rev-vdW-DF2 gives solid Ru(C6H4N)(C5H5) (C6H4N has SMILES [N-]=C=C1C=CC=C1) (molecular crystal, space group P212121, 4 formula units per primitive cell, hypothetical packing copied from the Fe analogue) a ⟨Ru–C⟩ of 2.185 Å, a shortest intermolecular N···H distance of 2.39 Å, a shortest intermolecular C···H distance of 2.69 Å, a shortest intermolecular N···C distance of 3.27 Å and a shortest intermolecular Ru···C distance of 4.34 Å.
rev-vdW-DF2 gives solid Ru(C14H15)(C5Me5) (C14H15 has SMILES Cc1c2c(c(C)[c-]3cccc13)CCC2) (molecular crystal, space group P-1, 2 formula units per primitive cell) a ⟨Ru–C⟩ of 2.190 Å, a shortest intermolecular C···H distance of 2.59 Å, an intermolecular d_min(C···C) of 3.17 Å and an intermolecular d_min(H···H) of 2.12 Å.